First-principles data

Crystal; Symmetry; Case; expt.; Functional; Remark; Result
Cs2KScB2O6 (001) surface; P21, monoclinic; -; -; r²SCAN; -; IP 3.88 eV
B6O7N5H11 (010) surface; P21, monoclinic; -; -; r2SCAN+rVV10; may be polar; γ_surf 0.33 J/m2
BiTlTe2; Fd-3m, cubic; -; -; HSE06; -; calculated smallest direct band-gap energy Eg,dir 0.75 eV
FeCoLi2O4; P2/m, monoclinic; wavelength: 193; -; HSE06 with independent particles; -; "α_HSE06(193 nm) 90.07 per μm; independent-particle optical dielectric constant from the HSE06 band structure 4.41; Abbe number from the HSE06 band structure 19.1"
GeSiO4; Cmmm; temperature: 300; -; HSE06; -; κL,c (300 K, BTE, HSE06) 70.44 W/m-K
TiAlCaN3; Cc, monoclinic; -; -; PBEsol; -; ΔHf -1.45 eV per atom
WNiBa2O6; Fm-3m, cubic; -; Ba(Ni0.5W0.5)O3 (alloy, Fm-3m): static permittivity 18 (ceramic, at microwave frequency); r2SCAN+U, with HSE06's ε∞; -; static dielectric constant κ 19.5
AlScF6; R-3, rhombohedral; -; -; DD-RSH-CAM; -; calculated DD-RSH-CAM minimum direct gap minus fundamental gap 0.00 eV